crystal & space group & case & functional & result & lab value \\
\hline
WTaHf3Si3N(11-22) slab & P-31m & - & DFT (r2SCAN) & surface energy 2.28 J/m² & - \\
SnTi2O6 & I41/amd & - & r2SCAN+rVV10 & volume 12.1 Å³ per atom & - \\
Zn2V2O7 (zinc pyrovanadate) & P21/c & - & DFT (r2SCAN) & formation energy -2.23 eV per atom & - \\
SnSe2 (tin diselenide) & Pnma & (001) surface plane & DFT (r2SCAN) & ionization potential 5.77 eV & - \\
HfTiO4 (hafnium titanate) & P2/c & - & hybrid DFT (HSE06) & computed least direct gap 4.98 eV; computed band gap with spin-orbit coupling 4.93 eV & HfTiO4 (orthorhombic, Pbcn): optical gap 3.42 eV (film, annealed, indirect allowed transition, XPS Hf:Ti 0.38:0.62, optical absorption) \\
Co2FeTi(101) slab & P4/mmm & - & DFT (r2SCAN) & surface energy 2.63 J/m² & - \\
MnLiSb3O10 & P42nm & - & r2SCAN+U & shear modulus 101 GPa; Young's modulus 256 GPa & - \\
Hf5Ge4 & P41212 & - & DFT (r2SCAN) & volume 18.6 Å³ per atom & - \\
calcium ferrite-type magnesium aluminate & Pnma & - & DFT (r2SCAN) & shear modulus 133 GPa; Young's modulus 331 GPa & MgAl2O4 (cubic, Fd-3m): shear modulus 107 GPa (polycrystal, 293 K); MgAl2O4 (spinel, Fd-3m): Young's modulus 237.9 GPa (ceramic, about 5% porosity) \\
Hf12Al4C9 & C2/m & - & DFT (r2SCAN) & formation energy -0.93 eV per atom & - \\
CaFeO4 (calcium ferrate(VI)) & I41/a & - & r2SCAN+U & bulk modulus 88 GPa & - \\
B2AsP & Pmc21 & - & r2SCAN+rVV10 & computed band gap 0.96 eV & - \\
VAg2KO4 & I4/mcm & - & r2SCAN+rVV10 & computed band gap 2.11 eV & - \\
Mo2BeO4 & Pnma & - & r2SCAN+U & density 5.81 g/cm³; energy above competing phases -1 meV/atom & - \\
Re3B4(111) slab & Cmcm & - & DFT (r2SCAN) & surface energy 3.12 J/m² & - \\
ThTcCoSi2 & I-4m2 & (103) surface, no spin & DFT (r2SCAN) & surface energy 1.74 J/m² & - \\